Calculated properties

bare TiN(100), reaction Mo(MeCp)(CO)2(NO) → O* + C8H7MoNO2* (Mo(MeCp)(CO)2(NO) = dicarbonyl(methylcyclopentadienyl)(nitrosyl)molybdenum) at a full inhibitor layer of butanethiol (bound by BuSH → C4H9S* + ½ H2; 5.6 per nm²), 1.78 nm² cell, gas at 10 Pa by transition-state theory on r2SCAN+rVV10 (remark: not checked against measurements; a structure isn't fully relaxed; from a constrained structure, not a true saddle; the inhibitors move aside, over an unknown barrier; the reference layer relaxed to a lower form; the top may be a constrained point on the way into the layer; with estimated vibrations) → log10 of the prefactor of the reaction from the adsorbed state in s⁻¹ (250 °C) 10.5, log10 of the rate constant of the reaction from the adsorbed state in s⁻¹ (250 °C) -46.0
bare (110) face of tungsten, reaction Hf(NMe2)4 → C8H23HfN4* + H* (by C-H scission; Hf(NMe2)4 = tetrakis(dimethylamido)hafnium) at a full inhibitor layer of octylphosphonic acid (bound by OctPO3H2 → PC8H18O3* + ½ H2; 5.4 per nm²), less one molecule per cell,, cell footprint 1.48 nm², gas pressure set to 10 Pa by transition-state theory on r2SCAN+rVV10 (remark: not checked against measurements; from a constrained structure, not a true saddle; the inhibitors move aside, over an unknown barrier; the reference layer relaxed to a lower form; with estimated vibrations) → log10 of the prefactor of the reaction from the adsorbed state in s⁻¹ (250 °C) 8.5, log10 of the rate constant of the reaction from the adsorbed state in s⁻¹ (250 °C) -51.6
amorphous HfO2 film surface with an areal OH density of 6.7/nm², reaction [C4H7O2]* + Hf(NMe2)4 → NMe2* + [C4H7O2]Hf(NMe2)3* (Hf(NMe2)4 = tetrakis(dimethylamido)hafnium) at a full inhibitor layer of butanoic acid (bound by nPrCOOH + OH* → C4H7O2* + H2O; 5.0 per nm²), less one molecule per cell,, cell footprint 1.19 nm², gas pressure set to 10 Pa by transition-state theory on r2SCAN+rVV10 (remark: not checked against measurements; a higher saddle may lie on the way; from a constrained structure, not a true saddle; one patch of a glass that a learned potential made; with estimated vibrations) → log10 of the prefactor of the reaction from the adsorbed state in s⁻¹ (250 °C) 9.2, log10 of the rate constant of the reaction from the adsorbed state in s⁻¹ (250 °C) -20.1
bare (0001) face of ruthenium, reaction RuO4 → RuO3* + O* at a full inhibitor layer of butanoic acid (bound by nPrCOOH → C4H7O2* + ½ H2; 6.3 per nm²), cell footprint 1.57 nm², gas pressure set to 10 Pa by transition-state theory on r2SCAN+rVV10 (remark: not checked against measurements; from a constrained structure, not a true saddle; the adsorbed precursor is ionized, so this holds only at about one per cell; the inhibitors move aside, over an unknown barrier; the rate leaves out the wait in a deeper state, so may be far too fast; the top may be a constrained point on the way into the layer; with estimated vibrations) → log10 of the prefactor of the reaction from the adsorbed state in s⁻¹ (250 °C) 12.1, log10 of the rate constant of the reaction from the adsorbed state in s⁻¹ (250 °C) -12.9
bare Cu(111), reaction RuO4 → RuO4* (between the inhibitors) at a full inhibitor layer of octylphosphonic acid (bound by OctPO3H2 → PC8H18O3* + ½ H2; 5.4 per nm²), less one molecule per cell,, 1.48 nm² cell, gas at 10 Pa by transition-state theory on r2SCAN+rVV10 (remark: not checked against measurements; from a constrained structure, not a true saddle; the inhibitors move aside, over an unknown barrier; the reference layer relaxed to a lower form; the top may be a constrained point on the way into the layer; with estimated vibrations) → log10 of the prefactor of the reaction from the adsorbed state in s⁻¹ (250 °C) 12.1, log10 of the rate constant of the reaction from the adsorbed state in s⁻¹ (250 °C) 8.6